* undercoordinated Si atom (two bonds to Si, one to O, one dangling) near the boundary between the Si(001) substrate and its HfO2-on-nitrided-SiO2 dielectric, 0.4 Å into the Si from interface 4, the lower (001) face of Si against SiO2, total charge 0, reaction: Si• + H2 → Si-H + H: HISS (remark: one path at one site in one model; the released atom ends up bonded, not free; the same calculation in HSE06 missed its lab check) ΔEIS vs. DB⁰ + H2(g) 0.00 eV, asymptotic reaction energy (separated reactants to separated products) 0.81 eV
* a Si dangling bond (backed by three N) near the interface of Si3N4 on GaN(1-100), 5.0 Å into the amorphous Si3N4 from interface 2, total charge 0, reaction: Si• + H2 → Si-H + H: HISS (remark: one path at one site in one model; the bonds that change differ from those named; the released atom ends up bonded, not free; an end point may not be fully relaxed; not checked against measurements) ΔEIS vs. DB⁰ + H2(g) 0.62 eV, ΔETS vs. DB⁰ + H2(g) 1.04 eV, asymptotic reaction energy (separated reactants to separated products) 0.65 eV
* C dangling bond (three Si back bonds) near the interface of SiO2 with the polar faces of 4H-SiC, 0.8 Å into the 4H-SiC from interface 2, the C face, (000-1), of 4H-SiC against SiO2, total charge 0, reaction: C• + H2 → C-H + H: HISS (remark: one path at one site in one model; the same calculation in HSE06 missed its lab check) ΔEIS vs. DB⁰ + H2(g) 0.64 eV, ΔETS vs. DB⁰ + H2(g) 0.77 eV, asymptotic reaction energy (separated reactants to separated products) 0.05 eV
* germanium dangling bond back-bonded to three germanium atoms near the interface of GeO2 with Ge(001) (model #2), 2.3 Å into the Ge from interface 1, total charge 0, reaction: Ge• + H2 → Ge-H + H: HISS (remark: one path at one site in one model; the released atom ends up bonded, not free; not checked against measurements) ΔEIS vs. DB⁰ + H2(g) 0.09 eV, ΔETS vs. DB⁰ + H2(g) 1.31 eV, asymptotic reaction energy (separated reactants to separated products) 1.31 eV